Simulation summary

r2SCAN+rVV10 gives K3Pr2ErTe6 (C2/m) an energy spacing of the two uppermost valence bands of 0.00 eV. r²SCAN predicts that Sc6SnAs2S3 (C2/m) (remark: metallic, and in good metals electrons carry most of the heat) has a ratio of bulk to shear moduli (K/G) of 1.59, a longitudinal sound velocity of 6.05 km/s, a transverse speed of sound of 3.54 km/s, an average sound velocity of 3.92 km/s, a Debye temperature TD of 431 K and a theoretical minimum κL of 0.99 W/(m K). r²SCAN predicts that Rh2CrGa (I4/mmm) has a bare intraband plasma frequency ħω_p of 2.38 eV, an energy of the lowest-lying plasmon of 12.86 eV, a solar absorptivity of the opaque material of 40 %, a luminous transmittance of a 10 nm thick film of 15 % and an average interband dielectric loss factor ε″ over the 800–2500 nm band of 39. r2SCAN+rVV10 predicts that Li4Sr3Sb4 (Immm) (remark: metallic, and in good metals electrons carry most of the heat) has a ratio of bulk to shear moduli (K/G) of 1.26, a longitudinal sound velocity of 4.12 km/s, a transverse speed of sound of 2.56 km/s, an average sound velocity of 2.82 km/s, a Debye temperature TD of 284 K and a theoretical minimum κL of 0.59 W/(m K).